Computed values

SrHI, atomically thin sheet by HISS -> VBM depth below vacuum 7.56 eV
Rb2Cu2ZrS4 (C2/m), (010) surface, 3.8 Å film by MVS -> VBM depth below vacuum 4.04 eV
spinel TiS₂, Ca_{Ti}, substituted fraction x = 1/16 by PBEsol -> substitutional energy 1.70 eV
Ti3Ru (P4/mmm), (110) surface, 4.3 Å film by HSE03 -> theoretical VBM–CBM gap 0.00 eV